First-principles data

N-decorated V_O near the interface between the (100) face of orthorhombic HfO₂ and amorphous SiO₂, 0.3 Å beyond interface 1, inside orthorhombic HfO₂ by hybrid DFT (HSE06) (remark: one site in one model) -> net spin moment (charge state +1) 0.00 μB, length of the N atom's shortest bond, to O (charge state +1) 1.417 Å, intrinsic atomic orbital (IAO) charge of the N atom (charge state +1) -0.61 e
N vacancy with added H near the HfO₂/GaN(0001) interface, 1.5 Å inside GaN from interface 1, HfO₂/GaN on the (0001) Ga face by hybrid DFT (HSE06) (remark: one site in one model; its depth differs with its charge) -> net spin moment (charge state 0) 0.00 μB, length of the H atom's shortest bond, to Ga (charge state 0) 1.699 Å, intrinsic atomic orbital (IAO) charge of the H atom (charge state 0) -0.21 e
near-interface V_Si at SiO₂/4H-SiC(11̄00), 4H-SiC region, 1.9 Å from interface no. 1, 4 C in the site's first coordination shell by hybrid DFT (HSE06) (remark: one site in one model) -> net spin moment (charge state -3) 1 μB, shortest distance across the vacancy, C-C (charge state -3) 3.25 Å, largest Hirshfeld spin of one atom, on C (charge state -3) 0.56 μB
Ga vacancy-H complex in the near-interface region of Al₂O₃ on (0001) GaN, 3.4 Å inside GaN from interface 1, Al₂O₃/GaN on the (0001) Ga face by hybrid DFT (HSE06) (remark: one site in one model) -> net spin moment (charge state +1) 1 μB, length of the H atom's shortest bond, to N (charge state +1) 1.024 Å, intrinsic atomic orbital (IAO) charge of the H atom (charge state +1) 0.30 e, largest Hirshfeld spin of one atom, on N (charge state +1) 0.74 μB
Al on In's site with added F near the interface of amorphous HfO2 on amorphous In2O3, 6.7 Å into the amorphous In2O3 from interface 1 by hybrid DFT (HSE06) (remark: one site in one model) -> net spin moment (charge state -1) 0.00 μB
an O vacancy with added H near the interface of GeO2 on Ge(001), 0.4 Å into the amorphous GeO2 from interface 1 by hybrid DFT (HSE06) (remark: one site in one model; the passivant doesn't stay bonded at the defect) -> net spin moment (charge state +2) 1 μB, length of the H atom's shortest bond, to O (charge state +2) 0.980 Å, intrinsic atomic orbital (IAO) charge of the H atom (charge state +2) 0.41 e, largest Hirshfeld spin of one atom, on Ge (charge state +2) 0.47 μB
Fe-on-Ga substitutional defect near the amorphous Al₂O₃/amorphous InGaZnO₄ heterointerface, 0.4 Å from interface 2 in a-InGaZnO₄, coordinated by 5 O by hybrid DFT (HSE06) (remark: one site in one model) -> net spin moment (charge state -1) 4 μB, length of the Fe atom's shortest bond, to O (charge state -1) 1.911 Å, intrinsic atomic orbital (IAO) charge of the Fe atom (charge state -1) 1.37 e, largest Hirshfeld spin of one atom, on Fe (charge state -1) 3.65 μB
one B atom on free-standing monolayer h-BN with a four-atom hole (one N and its three neighbours) whose 6 rim atoms are replaced by O, at the transition state for passing through by rev-vdW-DF2 on r2SCAN+rVV10 geometries (remark: the top is that of leaving the landing site, not of the opening itself; changing places with one of the sheet's atoms may be far easier) -> net spin moment 1 μB
Al vacancy in the near-interface region of SiO₂ on polar-face Al₀.₂₅Ga₀.₇₅N, IF 1, metal-face (0001) Al₀.₂₅Ga₀.₇₅N against SiO₂, depth 5.8 Å in Al₀.₂₅Ga₀.₇₅N, NN: 4 N by hybrid DFT (HSE06) (remark: one site in one model; the defect moves or rebonds away from this site) -> net spin moment (charge state +2) 1 μB, shortest distance across the vacancy, N-N (charge state +2) 1.42 Å, largest Hirshfeld spin of one atom, on N (charge state +2) 0.59 μB
interstitial O near the interface of amorphous ZrO2 on amorphous Al2O3, 5.1 Å into the amorphous Al2O3 from interface 2, bonded to 2 O at charge +2, bonded to 3 Al at charge -2 by hybrid DFT (HSE06) (remark: one site in one model; its depth differs with its charge) -> net spin moment (charge state +2) 0.00 μB, length of the O atom's shortest bond, to O (charge state +2) 1.402 Å, intrinsic atomic orbital (IAO) charge of the O atom (charge state +2) 0.02 e
interstitial H near Si₃N₄ on polar Al₀.₂₅Ga₀.₇₅N faces, in the amorphous Si₃N₄ layer adjoining the N face of Al₀.₂₅Ga₀.₇₅N, (0001̄), 0.1 Å away from interface 2, the +1 charge state binding to 1 N, the -1 state to 1 Si by hybrid DFT (HSE06) (remark: one site in one model; the H stays a proton, with its electrons on the stack's own atoms) -> net spin moment (charge state 0) 1 μB, length of the H atom's shortest bond, to N (charge state 0) 1.023 Å, intrinsic atomic orbital (IAO) charge of the H atom (charge state 0) 0.30 e, largest Hirshfeld spin of one atom, on Si (charge state 0) 0.44 μB
single oxygen vacancy near the interface between (100)-oriented orthorhombic Hf₀.₅Zr₀.₅O₂ and the amorphous Al₂O₃ beneath it, depth 4.6 Å into o-Hf₀.₅Zr₀.₅O₂ measured from interface 2, 1 Hf + 2 Zr coordination by hybrid DFT (HSE06) (remark: one site in one model) -> net spin moment (charge state -2) 0.00 μB, shortest distance across the vacancy, Hf-Zr (charge state -2) 3.11 Å
Si vacancy near the SiO₂/Si(111) interface, depth 3.8 Å in Si (interface 2), site coordinated by 4 Si by hybrid DFT (HSE06) (remark: one site in one model) -> net spin moment (charge state -1) 1 μB, shortest distance across the vacancy, Si-Si (charge state -1) 2.59 Å, largest Hirshfeld spin of one atom, on Si (charge state -1) 0.29 μB
Hf-on-In substitutional defect near the amorphous HfO₂/amorphous In₃GaZn₂O₈ heterointerface, 6.6 Å from interface 1 in a-In₃GaZn₂O₈, coordinated by 6 O by hybrid DFT (HSE06) (remark: one site in one model) -> net spin moment (charge state +1) 0.00 μB, length of the Hf atom's shortest bond, to O (charge state +1) 2.027 Å, intrinsic atomic orbital (IAO) charge of the Hf atom (charge state +1) 1.65 e
one hydrogen atom on free-standing monolayer hexagonal BN with a Stone–Wales defect, through-sheet diffusion saddle point, relaxed defect differs above and below, one side chosen as upper by r2SCAN+rVV10 (remark: the atom heals the defect) -> net spin moment 1 μB
V_Si near the interface of SiO₂ on strain-relaxed Si₀.₂₅Ge₀.₇₅(001), 2.4 Å deep in Si₀.₂₅Ge₀.₇₅ from interface 1, site coordinated by 2 Ge and 2 Si by hybrid DFT (HSE06) (remark: one site in one model) -> net spin moment (charge state 0) 0.00 μB, shortest distance across the vacancy, Si-Ge (charge state 0) 2.72 Å
an As vacancy near the interface of pseudomorphic In0.5Al0.5As on In0.5Ga0.5As(001), 2.2 Å into the In0.5Al0.5As from interface 1, at a site bonded to 2 Al + 2 In by hybrid DFT (HSE06) (remark: one site in one model) -> net spin moment (charge state +1) 0.00 μB, shortest distance across the vacancy, In-In (charge state +1) 3.07 Å
Si interstitial near the SiO₂/Si₃N₄ interface, site 2.4 Å deep on the a-Si₃N₄ side of interface 1, coordination 2 N + 1 O + 1 Si for q = +2, 2 N + 1 Si for q = -2 by hybrid DFT (HSE06) (remark: one site in one model; the defect moves or rebonds away from this site; its depth differs with its charge) -> net spin moment (charge state -1) 1 μB, length of the Si atom's shortest bond, to N (charge state -1) 1.740 Å, intrinsic atomic orbital (IAO) charge of the Si atom (charge state -1) 0.72 e, largest Hirshfeld spin of one atom, on Si (charge state -1) 0.53 μB
near-interface V_Al in a pseudomorphic Al₀.₂₅Ga₀.₇₅N/GaN(0001) heterostructure, 6.1 Å into Al₀.₂₅Ga₀.₇₅N from interface 2, the N-polarity (0001̄) surface of GaN adjoining Al₀.₂₅Ga₀.₇₅N, 4 N first neighbours by hybrid DFT (HSE06) (remark: one site in one model) -> net spin moment (charge state -1) 2 μB, shortest distance across the vacancy, N-N (charge state -1) 3.42 Å, largest Hirshfeld spin of one atom, on N (charge state -1) 0.74 μB
Si dangling bond (backed by three Si) with added OH near the interface of SiO2 on Si0.75Ge0.25(001) strained to Si, located in Si₀.₇₅Ge₀.₂₅, interface 2 at a distance of 0.8 Å by hybrid DFT (HSE06) (remark: one site in one model; its depth differs with its charge) -> net spin moment (charge state 0) 0.00 μB
As dangling bond (backed by two Ga and one As) with S in place of the As near the interface of Al2O3 on As-terminated GaAs(001), interface 2: GaAs(001)/Al₂O₃, lower GaAs face, As termination, 1.2 Å into GaAs by hybrid DFT (HSE06) (remark: one site in one model) -> net spin moment (charge state -2) 0.00 μB, length of the S atom's shortest bond, to Ga (charge state -2) 2.298 Å, intrinsic atomic orbital (IAO) charge of the S atom (charge state -2) -0.34 e
interstitial-type O defect near the boundary of non-crystalline Hf₀.₅Zr₀.₅O₂ on non-crystalline SiO₂, depth 4.0 Å in a-Hf₀.₅Zr₀.₅O₂ from interface 1, q = +2: 3 Hf and 1 O neighbours, q = -2: 1 Hf and 1 Si neighbours by hybrid DFT (HSE06) (remark: one site in one model; the defect moves or rebonds away from this site) -> net spin moment (charge state +2) 0.00 μB, length of the O atom's shortest bond, to O (charge state +2) 1.466 Å, intrinsic atomic orbital (IAO) charge of the O atom (charge state +2) -0.45 e
an As vacancy near the interface of Al2O3 on cation-terminated In0.5Ga0.5As(001), 2.0 Å into the In0.5Ga0.5As from interface 1, the upper cation-terminated (001) face of In0.5Ga0.5As against Al2O3, at a site bonded to 2 Ga + 2 In by hybrid DFT (HSE06) (remark: one site in one model) -> net spin moment (charge state -2) 1 μB, shortest distance across the vacancy, Ga-In (charge state -2) 2.73 Å, largest Hirshfeld spin of one atom, on In (charge state -2) 0.20 μB
interstitial-type In defect near the boundary of non-crystalline Al₂O₃ on non-crystalline InGaZn₄O₇, interface 2, 1.6 Å into a-InGaZn₄O₇, charge +3: bonded to 5 O, charge +1: bonded to 4 O + 1 Zn by hybrid DFT (HSE06) (remark: one site in one model; the defect moves or rebonds away from this site; its depth differs with its charge) -> net spin moment (charge state +3) 0.00 μB, length of the In atom's shortest bond, to O (charge state +3) 2.037 Å, intrinsic atomic orbital (IAO) charge of the In atom (charge state +3) 1.23 e